beta-gallia (C2/m, #12), biaxial ε_∥ = +2.4%, (100) plane; DFT-r2SCAN; first-shell O bond distance (max.): 2.123 Å; ε_zz (z normal to the (100) plane): -2.834 %